* 4H-SiC, S-for-C substitution paired with a vacancy on the Si sublattice, 4H polytype, charge 0, spin 1, on the hexagonal site of C and the hexagonal site of Si, about Cs symmetry, nucleus: Si with 4 C at 1.83 to 1.91 Å, 1.83 Å from the atom with the most spin, mean of 2 alike, the higher in isotropic coupling's size of 2 such: PBEsol on HSE06 geometries site spin magnetisation (Voronoi-cell integration) 0.014 electrons
* ferroelectric orthorhombic HfO2, Al-for-Hf substitution paired with a N-for-O substitution, charge +1, spin 1/2, on the O site with 3 Hf at a mean 2.10 Å, about C1 symmetry, nucleus: Hf with 7 O at 2.05 to 2.27 Å, 3.06 Å from the atom with the most spin: DD-PBE0 on HSE06 geometries (remark: the electron may be partly the host's own) site spin magnetisation (Voronoi-cell integration) 0.009 electrons